cubic Y2O3 (Ia-3), vacancy of Y, on the Y site with 6 O neighbours at a mean 2.28 Å, net spin 1 μB at charge 0 and 0 μB at charge -1
functional: DFT (r2SCAN)
remark: one charge is never the lowest (negative U); the host also self-traps holes; from an extrapolated curve; such barriers missed their lab check, and real ones can be far lower
classical capture barrier from the configuration-coordinate curves (hole capture at charge -1): 0.02 eV

amorphous oxide with a metal composition of In:Ga:Zn = 2:3:1, O atom (neighbours Ga at 1.82 Å (which has 4 O), Zn at 1.94 Å (4 O), In at 2.08 Å (5 O)), defect-free, quenched sample 8, 1 eV broadening, energy scale calibrated to ZnO's measured peak
functional: r2SCAN with half a core hole
remark: such values missed their lab check; a learned potential made the glass
onset of the O K-edge absorption (where the cross-section reaches 0.25 Mb): 531.73 eV
centroid of the O K-edge absorption (over 528 to 548 eV): 539.09 eV
peak energy of the O K-edge absorption (1st of 4 peaks): 536.0 eV
peak energy of the O K-edge absorption (2nd of 4 peaks): 540.1 eV
peak energy of the O K-edge absorption (3rd of 4 peaks): 542.6 eV
peak energy of the O K-edge absorption (4th of 4 peaks): 544.7 eV

Rh(1,5-cyclooctadiene)* + O* → Rh(cyclo[CH<sub>2</sub>CH<sub>2</sub>CHCHCH<sub>2</sub>CHCHCH])* + OH* on the Rh(100) surface, cod: 1,5-cyclooctadiene
functional: RPBE//rev-vdW-DF2
activation barrier from the separately adsorbed reactants: 1.21 eV

Ir(Me-amd)(CO) adsorbed on Si-terminated IrSi(011) (axes b < a < c) precovered with 15.3 Si per nm², 1.57 nm² cell, Me-amd: N,N'-dimethylacetamidinate
functional: rev-vdW-DF2
remark: the surface itself rearranges; the layer is metastable
C-O bond length within the adsorbate: 1.16 Å

La<sub>2</sub>O<sub>3</sub> (amorphous), reaction La-O + NH3 → La-NH2 + H-O of one molecule with one La-O bond, at one 2.36 Å bond picked as typical, with the attacked La bonded to 6 O, and the leaving O to 4 La at angles of 100°, 120° and 133° to the bond
functional: r2SCAN+rVV10
remark: this method missed its lab check on reaction energies; a learned potential made the glass; other bonds change too; the search is unsure in glasses with a metal; the attacked bond doesn't fully break
free energy of reaction (each gas at 1 bar, 25 °C): 0.85 eV
free energy of reaction (each gas at 1 bar, 400 °C): 1.47 eV
free energy of reaction (each gas at 1 bar, 900 °C): 2.25 eV

amorphous SiO<sub>2</sub> bearing 4.1 OH groups per square nanometer, C atom (bonded to 3 H and C; one of 8 alike) of intact adsorbed Hf(OiPr)4, coverage 0.34 per nm²
functional: r2SCAN+rVV10
remark: one small patch, and a learned potential made the glass; the surface is metastable, as it has a lower form; at best metastable, as a reacted form is lower
bond length C-H: 1.09 Å
bond length C-C: 1.52 Å
height above the adsorbate-free surface's top heavy atom: 2.4 Å

V_O near the HfO<sub>2</sub>/GaN(0001) interface, 3.7 Å into the amorphous HfO2 from interface 1, the Ga face, (0001), of GaN against HfO2, at a site bonded to 3 Hf
functional: hybrid DFT (HSE06)
remark: one site in one model
net spin moment (charge state 0): 0.00 μB
shortest distance across the vacancy, Hf-Hf (charge state 0): 3.45 Å

bare Co(0001), C atom (bonded to H and 2 C, and to 2 Co of the surface; one of 2 alike) of intact adsorbed (benzene)(1,3-cyclohexadiene)ruthenium, coverage 1.19 per nm²
functional: RPBE ΔSCF on r2SCAN+rVV10 geometries
remark: its lab check passed, but had no case like this; partly dissociated, with a bond stretched by over 18%
core-level C 1s binding energy (from the Fermi level, calibrated to one measured line): 284.13 eV

single tungsten atom on the (0001) face of magnesium
functional: RPBE
remark: the same calculation in r2SCAN+rVV10 missed its lab check on barriers; the adatom is metastable, as it's lower once it enters or rearranges the surface
hopping diffusion barrier in the easiest direction: 0.070 eV

gas-phase ion-pair formation e⁻ + SnMe2(CF3) → SnMe2⁺ + CF3⁻ + e⁻
functional: CCSD(T)//ωB97X-D3(BJ)
remark: not checked against measurements
thermochemical threshold energy at 0 K: 7.71 eV

Si<sub>2</sub>Ti (Cmcm, no. 63), Pd diffusion via vacancies, on Ti's site, paired with a vacancy of Ti, axes a < c < b
functional: optB86b-vdW on r2SCAN geometries
remark: not checked against measurements; activation energies built on it missed their lab check
migration barrier (along [001]): 3.95 eV
upper bound on the migration barrier (within the (010) plane): 4.62 eV
upper bound on the migration barrier (in all three dimensions): 5.93 eV
top of the highest hop in which the guest moves (above the lowest guest-vacancy pair): 3.95 eV

amorphous In-Ga oxide (In:Ga = 2:1), O atom (neighbours Ga at 1.86 Å (which has 4 O), Ga at 1.90 Å (5 O), In at 2.28 Å (6 O), In at 2.45 Å (6 O)), defect-free, quenched sample 2, 1 eV broadening, energy scale calibrated to ZnO's measured peak
functional: LAK with a full core hole on r2SCAN geometries
remark: not checked against measurements; a learned potential made the glass
peak cross-section of the O K-edge absorption (1st of 2 peaks): 1.20 Mb
peak cross-section of the O K-edge absorption (2nd of 2 peaks): 0.93 Mb

Si<sub>0.5</sub>Ge<sub>0.5</sub>(100)-(2×1):H (one H per dimer atom), etch step F2(g) → F (on a further Si) + F (on the site's own Ge), with the surface's Si-Ge and Ge-Si parted, and Si-Ge formed (the first reaction of F2 near the Ge-Ge back bond of (*Ge)(*Si)(*SiH)GeH), at a site with one Ge that starts bonded to H at 1.54, Si at 2.40, Si at 2.46 and Ge at 2.44 Å, 1.22 nm² cell
functional: r2SCAN+rVV10
remark: not checked against measurements; one random arrangement of the alloy
reaction energy (from the separated reactants to the product): -5.84 eV

CNTi<sub>2</sub> (I4<sub>1</sub>/amd, no. 141), F interstitial, F takes a site of N and pushes that atom out, under 1 bar each of HF and H2, if no compound forms
functional: r2SCAN+rVV10 on rescaled r2SCAN geometries
remark: not checked against measurements; the lowest interstitial has a host atom off its site, which may take a high barrier to reach; in the undisturbed crystal it would dissolve less, bind to vacancies much more strongly and perhaps move faster
log10 of the solubility in F atoms per host atom (100 °C): -56.1
log10 of the solubility in F atoms per host atom (400 °C): -33.0
log10 of the solubility in F atoms per host atom (800 °C): -22.2

the gas-phase dissociation LaCl2(OtBu)⁻ → LaCl(OtBu)⁻ + Cl
functional: ωB97M-V//ωB97X-D3(BJ)
remark: not checked against measurements
dissociation energy at 0 K: 5.38 eV

cyclo[C(CH3)(SiI3)CHCHCHCH] adsorbed on Si-terminated HfSi(210) (axes b < c < a)
functional: detailed balance with unit sticking on r2SCAN+rVV10//rev-vdW-DF2
remark: the same calculation in rev-vdW-DF2 missed its lab check on binding energies; an adsorbate has partly split; some starts fell apart, so it may be short-lived
log10 of the desorption rate constant in s⁻¹ (200 °C): -6.6
log10 of the desorption rate constant in s⁻¹ (300 °C): -2.2
log10 of the desorption rate constant in s⁻¹ (400 °C): 0.8